When Ti2B3 (space group Cmcm) is calculated with r2SCAN meta-GGA (remark: metallic, and in good metals electrons carry most of the heat), the bulk modulus divided by modulus of rigidity is 1.02, the vl is 11.0 km s⁻¹, the transverse elastic wave velocity vt is 7.19 km s⁻¹, the average speed of sound is 7.88 km s⁻¹, the θD is 1115 K and the minimum lattice thermal conductivity κ_min is 3.2 W m-1 K-1. When Sc5Pd6Zn intermetallic (space group Immm) is calculated with r2SCAN meta-GGA (remark: metallic, and in good metals electrons carry most of the heat), the bulk modulus divided by modulus of rigidity is 3.64, the vl is 4.73 km s⁻¹, the transverse elastic wave velocity vt is 2.12 km s⁻¹, the average speed of sound is 2.39 km s⁻¹, the θD is 276 K and the minimum lattice thermal conductivity κ_min is 0.75 W m-1 K-1. When Pd4Ge (palladium germanide) (space group P-1) is calculated with r2SCAN meta-GGA (remark: metallic, and in good metals electrons carry most of the heat), the bulk modulus divided by modulus of rigidity is 4.54, the vl is 4.37 km s⁻¹, the transverse elastic wave velocity vt is 1.81 km s⁻¹, the average speed of sound is 2.04 km s⁻¹, the θD is 247 K and the minimum lattice thermal conductivity κ_min is 0.73 W m-1 K-1. We ran r2SCAN meta-GGA on Ti2VAuC (titanium vanadium gold carbide) (space group P4/mmm) (remark: metallic, and in good metals electrons carry most of the heat) and found that its bulk modulus divided by modulus of rigidity is 1.61, its vl is 6.32 km s⁻¹, its transverse elastic wave velocity vt is 3.68 km s⁻¹, its average speed of sound is 4.09 km s⁻¹, its θD is 505 K and its minimum lattice thermal conductivity κ_min is 1.3 W m-1 K-1. We ran r2SCAN+rVV10 on C10H9NO6Zn (space group P-1) and found that its bulk modulus divided by modulus of rigidity is 2.45, its vl is 4.35 km s⁻¹, its transverse elastic wave velocity vt is 2.24 km s⁻¹, its average speed of sound is 2.50 km s⁻¹, its θD is 353 K and its minimum lattice thermal conductivity κ_min is 1.1 W m-1 K-1. We ran r2SCAN+rVV10 on Fe2SeS (space group P4mm) and found that its bulk modulus divided by modulus of rigidity is 1.49, its vl is 3.52 km s⁻¹, its transverse elastic wave velocity vt is 2.09 km s⁻¹, its average speed of sound is 2.32 km s⁻¹, its θD is 256 K and its minimum lattice thermal conductivity κ_min is 0.59 W m-1 K-1. When Pt2AuB2 (space group I4/mmm) is calculated with r2SCAN meta-GGA (remark: metallic, and in good metals electrons carry most of the heat), the bulk modulus divided by modulus of rigidity is 2.88, the vl is 4.18 km s⁻¹, the transverse elastic wave velocity vt is 2.04 km s⁻¹, the average speed of sound is 2.29 km s⁻¹, the θD is 291 K and the minimum lattice thermal conductivity κ_min is 0.84 W m-1 K-1. We ran r2SCAN meta-GGA on InBO2 (space group P4_1) and found that its bulk modulus divided by modulus of rigidity is 1.57, its vl is 3.13 km s⁻¹, its transverse elastic wave velocity vt is 1.84 km s⁻¹, its average speed of sound is 2.04 km s⁻¹, its θD is 245 K and its minimum lattice thermal conductivity κ_min is 0.62 W m-1 K-1.